Computed values

According to r2SCAN+D3(BJ)-ATM, B substituting for Ga (B_Ga) (site 1 of 2) in ZnGa₄GeN₆ in Cm (1 in every 12 substituted) (remark: doubtful: the cell isn't fully relaxed) has a substitution energy of 0.8 eV.